When Ru at the Ir position (8-fold site) in Al2PdIr2FeTi2 (space group P-4m2, #115) (on 1 of 8 sublattice sites) is calculated with r2SCAN meta-GGA, the substitution energy is 0.5 eV.
When Nb at the Pt position in 1T-platinum disulfide (space group P-3m1, #164) (on 1 of 9 sublattice sites) is calculated with SevenNet-l3i5 (machine-learned potential) (remark: doubtful: it includes the strain energy of another functional's geometry), the substitution energy is -1.6 eV.
When Au3Pt (space group R-3m, #166) is calculated with DFT-LDA, the calculated energy gap is 0.0 eV.
We ran DFT (PBEsol) on neutral antisite Cu on the Cr sublattice in Cu7Cr (space group Fm-3m, #225) (32-atom supercell, Cu-rich conditions) and found that its E_f is -0.1 eV.